Calculated properties

With GGA-PBEsol, we obtain for Ba<sub>3</sub>In<sub>2</sub>As<sub>3</sub>P (#8) an E<sub>f</sub> of -0.8 eV/atom.
With HSE, we obtain for Co<sub>Pd</sub> (4-fold site) in BaPd<sub>2</sub>P<sub>2</sub> (#67) (1/12 substitution) (remark: doubtful: the cells may differ in a second way, such as a distortion that only some of them made, so their differences needn't come from the stated change) a N(E) within ~0.4 eV of E<sub>F</sub> of 0.296 states/eV per atom.
With GGA-PBEsol, we obtain for In<sub>8</sub>Se(110) surface (#139) (16.0-Å-thick slab) a N(E) within ~0.2 eV of E<sub>F</sub> of 0.430 states/eV per atom.
Calculations on the (11-20) surface of AlBNP (P3m1) (6.3 Å film) with r²SCAN yield an ionization potential (IP) of 5.4 eV.
Calculations on an isolated sheet of HfSn<sub>2</sub>S<sub>6</sub> with TM yield a calculated largest E<sub>g</sub> near the Fermi energy of 1.222 eV and a calculated electronic gap between occupied and empty levels of 1.222 eV.
With optB88-vdW, we obtain for In<sub>5</sub>Te<sub>2</sub>Se<sub>2</sub>S (#160) a N(E) within ~0.2 eV of E<sub>F</sub> of 0.428 states/eV per atom.
Calculations on RhCoZnAl(110) surface (#216) (6.2-Å-thick slab) with HSE yield a magnetic moment of 0.4 μB/atom.
Calculations on Ga substituting for Ge (5-fold site) in La3Pd4Ge4 (C2/m) (1 in 12) with r²SCAN+SOC (remark: doubtful: it includes the strain energy of another functional's geometry) yield a substitution energy of 0.1 eV.
Calculations on NaO<sub>3</sub> (#44) with HSE yield a N(E) within ~0.2 eV of E<sub>F</sub> of 0.212 states/eV per atom and an avg. Fermi velocity v<sub>F</sub> of 3.517 10⁵ m/s.
With HISS+SOC, we obtain for neutral V<sub>Zr</sub> in HfZrCS (#160) (28-atom supercell) a N(E) within ~0.4 eV of E<sub>F</sub> of 0.214 states/eV per atom.
Calculations on neutral H<sub>i</sub> in PbP<sub>2</sub>O<sub>6</sub> (#14) (72-atom supercell) with r²SCAN+rVV10 yield a total spin moment m<sub>s</sub> of the cell of 1 μ_B and a maximum site-projected spin moment of 0.217 μ_B.
Calculations on neutral V<sub>N</sub> in SrTaNO<sub>2</sub> (#108) (40-atom supercell, referenced to the pure elements) with GGA-PBEsol yield an E<sub>f</sub> of 3.0 eV.
With GGA-PBEsol, we obtain for Mn<sub>4</sub>AlZn<sub>3</sub> (#139) a compression modulus of 132 GPa.
With PBEsol0, we obtain for ScIn<sub>5</sub>CN<sub>5</sub> (#1) (closely spaced impurity pair) (remark: doubtful: it includes the strain energy of another functional's geometry) a pair interaction energy (negative = attractive) of -0.366 eV.
With SevenNet-0 (machine-learned potential), we obtain for a neutral B vacancy in BaBiBO4 (P-1) (28-atom cell, from the pure elements) an E<sub>f</sub> of 8.9 eV.
With r²SCAN, we obtain for Se substituting for I in Ba2AgO6I (R-3) (1 in 4) a calculated largest E<sub>g</sub> near the Fermi energy of 0.912 eV and a calculated electronic gap between occupied and empty levels of 0.000 eV.